{"formula": "MoPd3", "sg": "R-3m", "xc": "DFT-PBEsol", "remark": "without LO-TO splitting", "top optical phonon [cm⁻¹]": 240}
{"formula": "tetragonal CuNiSn4", "sg": "P4/mmm, no. 123", "case": "shear strain of +1.2% between the [110] and [001] directions", "xc": "DFT-r2SCAN", "lowest optical phonon at the zone centre (negative if imaginary) [cm⁻¹]": 64.07}